According to RPBE on rescaled rev-vdW-DF2 geometries, substitutional Sc on one Si site 1.9 Å below the Si-terminated TaSi$_2$(10$\bar{1}$2) surface (remark: the same calculation in rev-vdW-DF2 missed its lab check on pure metals) has a substitution energy (Sc taken from solid Sc, Si returned to solid Si) of 1.77 eV and a segregation energy (from the like site 4.2 Å deep, negative if this site is favored) of 0.36 eV. At the ωB97M-V/SMD//B3LYP-D4 level, the aqueous reaction of H$_2$O$_2$ with GeH$_2$(GeH$_3$)-GeH$_3$ (a model cluster for germanium) that oxidizes the Ge–Ge bond (extra explicit H2O: 3, etchant: 1 mol/L, mechanism: one-step oxidation) (remark: this method missed its lab check) shows a Gibbs energy of the transition state relative to the separated reactants (2 Ge-O bonds form, Ge-Ge breaks and O-O breaks, 25 °C) of 177.0 kJ/mol. At the DD-r2SCAN level, a magnesium–carbon defect pair (Mg$_\text{Si}$–C$_\text{i}$) in 4H-SiC (P6$_3$mc) (k configuration on the Si sublattice, M(q = 0) = 0 μ_B, M(q = -1) = 1 μ_B) (remark: such values missed their lab check) shows an emission width at 0 K (hole capture at charge -1) of 0.37 eV. At the HSE06-D3//r2SCAN+rVV10 level, GaMe3 adsorbed on bare diamond(100), with symmetric dimers (2×1) (coverage 0.99 per nm², intact) (remark: the same calculation in r2SCAN+rVV10 missed its lab check; partly dissociated, with a bond stretched by over 18%; at best metastable, as a reacted form is lower in r2SCAN+rVV10) shows an adsorption energy (negative if bound) of -3.23 eV. At the HSE06+D3(BJ) level, S replacing O near the interface of amorphous HfO$_2$ on a single MoS$_2$ layer (layer: amorphous HfO$_2$, distance from interface 1: 1.2 Å, bonded atoms: 3 Hf) (remark: one site in one model) shows a net spin moment (charge state +4) of 0.00 μB, a length of the S atom's shortest bond, to O (charge state +4) of 1.571 Å and an intrinsic atomic orbital (IAO) charge of the S atom (charge state +4) of 0.87 e. According to RPBE ΔSCF on r2SCAN+rVV10 geometries, an Al atom (bonded to 3 C, and to 3 W of the surface) of intact adsorbed AlMe3 on clean W(110) surface (surface coverage 0.88 nm⁻²) (remark: its lab check passed, but had no case like this; its calibration, in a metal, may not carry over; at best metastable, as a reacted form is lower) has a core-level Al 2p3/2 binding energy (from the Fermi level, calibrated to one measured line) of 72.22 eV. At the HSE06 level, Si on Ga's site with added H near the interface of pseudomorphic Al0.25Ga0.75N on GaN(0001) (4.2 Å into the Al0.25Ga0.75N from interface 1, the Ga face, (0001), of GaN against Al0.25Ga0.75N) (remark: one site in one model; the passivant doesn't stay bonded at the defect; its depth differs with its charge; not checked against measurements) shows a passivation reaction energy (negative if exothermic) exchanging atoms with H2 molecules (Fermi level at mid-gap of GaN) of 1.04 eV. At the HSE06 level, Ga_Hf point defect close to the interface of amorphous HfO$_2$ on amorphous InGaZn$_4$O$_7$ (layer: amorphous HfO$_2$, distance from interface 2: 2.1 Å, bonded atoms: 8 O) (remark: one site in one model; a metastable level; involves a charge at which the stack's own anions bond to each other; this method missed its lab check) shows a transition level above valence band of amorphous InGaZn4O7 (+1/0) of 2.45 eV, a transition level below conduction band of amorphous InGaZn4O7 (+1/0) of 0.03 eV, a transition level above valence band of amorphous HfO2 (+1/0) of 2.41 eV and a transition level below conduction band of amorphous HfO2 (+1/0) of 3.15 eV. At the r2SCAN level, a tantalum–vacancy defect pair (Ta$_\text{W}$–Vac$_\text{Se}$) in 2H-WSe$_2$ (P6$_3$/mmc) (2H structure, lattice parameters fixed at measured values, net charge -1) shows a Bader charge of Se (mean over 2 atoms 4.1 Å from the defect's centre) of -0.57 e and a Bader charge of W (mean over 2 atoms 4.3 Å from the defect's centre) of 1.05 e. At the r2SCAN level, the substitutional-interstitial Mo-N pair (Mo on the Ru site) in Ru (P6$_3$/mmc) (96-site supercell, pair separation 2.02 Å, 4 common host neighbors, N coordinated by 5 Ru) (remark: not checked against measurements) shows a binding energy (positive if they attract) of 0.423 eV. According to PBEsol on HSE06 geometries, gold at the silicon position in zinc-blende Si$_{0.5}$Ge$_{0.5}$ (an ordered alloy, charge +1, spin 1, about C1 symmetry, nucleus: Ge with 3 Si at 2.38 to 2.41 Å and 1 Au at 2.49 Å, 2.49 Å from the atom with the most spin) (remark: the ground state is unsure; the isotropic part lacks core polarization) has an isotropic ⁷³Ge hyperfine coupling a of -10.9 MHz and an axial ⁷³Ge hyperfine coupling b (A∥ = a + 2b) of -4.34 MHz. According to ωB97X-D3(BJ), the product complex of the gas-phase ligand exchange SiH3N(CH3)2 + In(CH3)3 → SiH2(CH3)(N(CH3)2) + InH(CH3)2 (total electron spin 0) has an entropy at 298 K and 1 bar relative to the separated reactants of -202.5 J/(mol K), a N-In distance (additional bond between the two reactants) of 2.39 Å, a N-In Mayer bond order (additional bond between the two reactants) of 0.22 and a total Hirshfeld charge on the first reactant's atoms of 0.09 e. At the rev-vdW-DF2//r2SCAN+rVV10 level, the reaction Ni(CO)4 → Ni(CO)3* + CO* (dissociative adsorption) on bare Al(111) (1.10 nm² cell) (remark: not checked against measurements) shows an adsorption energy before reaction (negative if bound) of -0.48 eV, a reaction energy (from the separated reactants to the product) of -0.82 eV and a reaction energy (from the separated reactants to the product, at the best site found) of -0.83 eV. At the ωB97M-V//r2SCAN+rVV10 level, the reaction AlI* + F* + HI(g) → AlI2* + HF(g) at a top Al atom (originally bonded to 5 F) on α-AlF$_3$(11$\bar{2}$0) (1.39 nm² supercell) (remark: not checked against measurements; a state may be metastable) shows a reaction energy of the ligand's uptake of 0.90 eV. According to LAK on r2SCAN geometries, an In atom (bonded to 5 O; 3.81 Å from the defect) at interstitial H (charge -1; as a hydroxyl; nearest metals Zn at 2.3 Å, Zn at 2.4 Å, Zn at 2.5 Å, Zn at 2.5 Å and Zn at 2.5 Å) in amorphous oxide of In and Zn in the atomic ratio 1:3 (remark: such values missed their lab check, which had only other elements; a learned potential made the glass; it may ionize in a larger cell; metals trap two of the electrons, and in HSE06 such forms are almost never as stable as charge +1) has a quadrupole coupling C_Q of ¹¹⁵In of 173 MHz. According to RPBE ΔSCF on r2SCAN+rVV10 geometries, an O atom (in CO; bonded to C) of reacted Co(CO)3(NO) (split into C2CoNO3 (on Ir) and CO (on Ir)) on clean Ir(111) surface (surface coverage 0.98 nm⁻²) (remark: not checked against measurements; other products may be lower) has a core-level O 1s binding-energy shift (relative to O bonded to C in gaseous Co(CO)3(NO), after adding the adsorbate-free surface's work function) of -2.46 eV.